DFT results

We ran DFT-PBEsol on the band of the symmetric C-H stretch of CH3 bonded to C (one mode per cell) at the reacting site before the step O-H* + O-Ru(EtCp)* → (O)2Ru* + EtCpH (earlier: Ru(EtCp)(dmpd) binds at O-H and loses dmpd as Hdmpd; dmpd = 2,4-dimethylpentadienyl) on amorphous SiO2 with 4.1 OH per nm² (1.5 nm² cell) (remark: one small patch, and a learned potential made the glass) and found that its mean length of the bonds involved in the stretch is 1.103 angstrom.